| formula | space group | functional | result |
|---|---|---|---|
| Rh2Pt6Zn | C2/m | DFT (r2SCAN) | DOS at the Fermi level 1.09 per eV per atom |
| Mg4PdCu | I422 | DFT (r2SCAN) | formation energy per atom -0.3 eV per atom |
| HfPd7Sb2 | I4/mmm | DFT (r2SCAN) | Fermi-level density of states g(E_F) in the presence of SOC 0.30 per eV per atom |
| Mg3ZrAu2 | Pmc21 | DFT (r2SCAN) | average volume per atom 19 Å3/atom |